At the DFT-r2SCAN level, Rh2ZnIn2 in Immm shows a L* (CIELAB colour) of 78, a redness (a*) of -1, a b* coordinate in CIELAB colour space of 10 and a CIELAB chroma C* of 10.
According to DFT-r2SCAN, Mg<sub>4</sub>Rh<sub>5</sub>Ge in P4/mmm, no. 123 has a L* (CIELAB colour) of 79, a redness (a*) of -2, a b* coordinate in CIELAB colour space of 7 and a CIELAB chroma C* of 7.